Simulation summary

Q: What does r2SCAN-L give for P incorporated on the Ge sublattice in half-Heusler GeNiZr (1/8 substitution) (remark: doubtful: it includes the strain energy of another functional's geometry)?
A: The energy of substitution is -0.15 eV.

Task: estimate the PET-MAD-S 1.6 (machine-learned potential) result for I incorporated on the Te sublattice in BiSr₄Te₃ (Pm3̄m) (1/12 substitution).
Answer: energy of substitution -0.82 eV

Task: estimate the r2SCAN+SOC result for Sn incorporated on the Al sublattice (11-fold site) in delta-Al₃Ni₂ (1/18 substitution).
Answer: energy of substitution 0.76 eV

Task: estimate the HSE result for Zr incorporated on the Ti sublattice in ordered Hf₀.₇₅Ti₀.₂₅C (C2/m) (1/6 substitution) (remark: doubtful: it includes the strain energy of another functional's geometry).
Answer: energy of substitution -0.05 eV

Task: estimate the r²SCAN result for Ni substituting for Ti in B11 TiAu (P4/nmm) (1 in 16).
Answer: energy of substitution 1.53 eV

Task: estimate the r²SCAN result for Na substituting for Sn in stannite Cu2CdSnSe4 (I-42m) (1 in 4).
Answer: energy of substitution 0.67 eV

Task: estimate the r2SCAN+SOC result for Cu incorporated on the Au sublattice in AuCaGa₆ (P4/mmm) (1/4 substitution) (remark: doubtful: it includes the strain energy of another functional's geometry).
Answer: energy of substitution 0.40 eV

Task: estimate the r2SCAN+rVV10 result for Cd incorporated on the Sn sublattice in CoSnTi (Pnma) (1/8 substitution) (remark: doubtful: it includes the strain energy of another functional's geometry).
Answer: energy of substitution 1.44 eV